First-principles data

r2SCAN+rVV10 gives GeTeSe (No. 1) (absolute temperature 600 K) a third-order force as a percentage of the second-order force for classical thermal displacements of 26, a four-phonon percentage of the total scattering rate of heat-carrying phonons of 24 and a percentage of κ_lat carried by phonon coherences of 7.

r2SCAN+rVV10 predicts that Ac₂SiI₂ (No. 166) (absolute temperature 300 K) has a third-order force as a percentage of the second-order force for classical thermal displacements of 21, a four-phonon percentage of the total scattering rate of heat-carrying phonons of 12 and a percentage of κ_lat carried by phonon coherences of 2.

DFT (r2SCAN) gives Hf2ZrNi4Sb4 (I-42m) (at 600 K) a third-order force as a percentage of the second-order force for classical thermal displacements of 19, a four-phonon percentage of the total scattering rate of heat-carrying phonons of 5 and a percentage of κ_lat carried by phonon coherences of 5.

DFT (r2SCAN) predicts that TbTaO₄ (No. 15) (absolute temperature 300 K) has a third-order force as a percentage of the second-order force for classical thermal displacements of 14, a four-phonon percentage of the total scattering rate of heat-carrying phonons of 5 and a percentage of κ_lat carried by phonon coherences of 7.

r2SCAN+rVV10 gives Hf3Te2 (I4/mmm) (at 300 K) a third-order force as a percentage of the second-order force for classical thermal displacements of 15, a four-phonon percentage of the total scattering rate of heat-carrying phonons of 4 and a percentage of κ_lat carried by phonon coherences of 1.

r2SCAN+U predicts that Sr₂NiSbO₆ (No. 87) (absolute temperature 300 K) has a third-order force as a percentage of the second-order force for classical thermal displacements of 17, a four-phonon percentage of the total scattering rate of heat-carrying phonons of 10 and a percentage of κ_lat carried by phonon coherences of 11.

DFT (r2SCAN) gives YBiO₄ (No. 13) (absolute temperature 300 K) a third-order force as a percentage of the second-order force for classical thermal displacements of 16, a four-phonon percentage of the total scattering rate of heat-carrying phonons of 7 and a percentage of κ_lat carried by phonon coherences of 10.

DFT (r2SCAN) gives mullite-type Bi₂Al₄O₉ (absolute temperature 600 K) a third-order force as a percentage of the second-order force for classical thermal displacements of 18, a four-phonon percentage of the total scattering rate of heat-carrying phonons of 9 and a percentage of κ_lat carried by phonon coherences of 17.

DFT (r2SCAN) gives Gd₂MoO₃(SeO₃)₃ (No. 2) (absolute temperature 300 K) a third-order force as a percentage of the second-order force for classical thermal displacements of 14, a four-phonon percentage of the total scattering rate of heat-carrying phonons of 4 and a percentage of κ_lat carried by phonon coherences of 9.

r2SCAN+rVV10 predicts that In₄SnSe₈ (No. 160) (absolute temperature 300 K) has a third-order force as a percentage of the second-order force for classical thermal displacements of 20, a four-phonon percentage of the total scattering rate of heat-carrying phonons of 9 and a percentage of κ_lat carried by phonon coherences of 10.

DFT (r2SCAN) gives CuMgO2 (I41/amd) (at 300 K) a third-order force as a percentage of the second-order force for classical thermal displacements of 17, a four-phonon percentage of the total scattering rate of heat-carrying phonons of 5 and a percentage of κ_lat carried by phonon coherences of 4.

DFT (r2SCAN) gives KSmPdO₃ (No. 12) (absolute temperature 300 K) a third-order force as a percentage of the second-order force for classical thermal displacements of 18, a four-phonon percentage of the total scattering rate of heat-carrying phonons of 8 and a percentage of κ_lat carried by phonon coherences of 7.

r2SCAN+U+rVV10 predicts that RbCrCl3 (P-1) (at 300 K) has a third-order force as a percentage of the second-order force for classical thermal displacements of 25, a four-phonon percentage of the total scattering rate of heat-carrying phonons of 18 and a percentage of κ_lat carried by phonon coherences of 27.

DFT (r2SCAN) gives DyMoB₄ (No. 55) (absolute temperature 300 K) a third-order force as a percentage of the second-order force for classical thermal displacements of 12, a four-phonon percentage of the total scattering rate of heat-carrying phonons of 1 and a percentage of κ_lat carried by phonon coherences of 1.

DFT (r2SCAN) predicts that SnGe₂O₄ (No. 135) (absolute temperature 600 K) has a third-order force as a percentage of the second-order force for classical thermal displacements of 22, a four-phonon percentage of the total scattering rate of heat-carrying phonons of 11 and a percentage of κ_lat carried by phonon coherences of 11.

DFT (r2SCAN) gives TmVO₄ (No. 141) (absolute temperature 600 K) a third-order force as a percentage of the second-order force for classical thermal displacements of 19, a four-phonon percentage of the total scattering rate of heat-carrying phonons of 12 and a percentage of κ_lat carried by phonon coherences of 13.

DFT (r2SCAN) gives Li5ReN4 (Pmmn) (at 300 K) a third-order force as a percentage of the second-order force for classical thermal displacements of 17, a four-phonon percentage of the total scattering rate of heat-carrying phonons of 4 and a percentage of κ_lat carried by phonon coherences of 5.

r2SCAN+rVV10 gives Ta₂Sb₂S₇ (No. 44) (absolute temperature 600 K) a third-order force as a percentage of the second-order force for classical thermal displacements of 21, a four-phonon percentage of the total scattering rate of heat-carrying phonons of 20 and a percentage of κ_lat carried by phonon coherences of 11.

DFT (r2SCAN) gives SrAl₂C₂ (No. 164) (absolute temperature 300 K) a third-order force as a percentage of the second-order force for classical thermal displacements of 14, a four-phonon percentage of the total scattering rate of heat-carrying phonons of 4 and a percentage of κ_lat carried by phonon coherences of 0.00.

r2SCAN+rVV10 predicts that Cu₂GeTe₃ (No. 44) (absolute temperature 300 K) has a third-order force as a percentage of the second-order force for classical thermal displacements of 22, a four-phonon percentage of the total scattering rate of heat-carrying phonons of 15 and a percentage of κ_lat carried by phonon coherences of 1.

DFT (r2SCAN) predicts that RbKTl₂O₂ (No. 8) (absolute temperature 300 K) has a third-order force as a percentage of the second-order force for classical thermal displacements of 27, a four-phonon percentage of the total scattering rate of heat-carrying phonons of 7 and a percentage of κ_lat carried by phonon coherences of 7.

DFT (r2SCAN) predicts that cuspidine-type Gd₄Ga₂O₉ (absolute temperature 300 K) has a third-order force as a percentage of the second-order force for classical thermal displacements of 15, a four-phonon percentage of the total scattering rate of heat-carrying phonons of 6 and a percentage of κ_lat carried by phonon coherences of 20.

DFT (r2SCAN) gives BaCu(CO3)F2 (P63/m) (at 300 K) a third-order force as a percentage of the second-order force for classical thermal displacements of 16, a four-phonon percentage of the total scattering rate of heat-carrying phonons of 12 and a percentage of κ_lat carried by phonon coherences of 13.

DFT (r2SCAN) predicts that Sc4SbN3 (P63/mmc) (at 600 K) has a third-order force as a percentage of the second-order force for classical thermal displacements of 18, a four-phonon percentage of the total scattering rate of heat-carrying phonons of 6 and a percentage of κ_lat carried by phonon coherences of 5.